fluorite-type HgF2(100) on a tetragonal SnF4(001) substrate
functional: r2SCAN+rVV10 with HSE06 band edges
valence offset (film less substrate): 2.33 eV
conduction offset (film less substrate): -0.726 eV